Calculated properties

Crystal	Case	Theory	Remark	Result
zinc-blende AlAs	As-site F	r2SCAN with HSE06 band edges	-	E(2+/0) - E_VBM 0.86 eV; E_CBM - E(2+/0) 1.23 eV
isolated hafnium adatom on an unsupported 2H-WS2 monolayer	-	dielectric-dependent range-separated hybrid r2SCAN	such values missed their lab check	E(2+/+) - E_VBM 0.17 eV; E_CBM - E(2+/+) 2.76 eV; defect level ε(+2/+1) with respect to the vacuum level -6.26 eV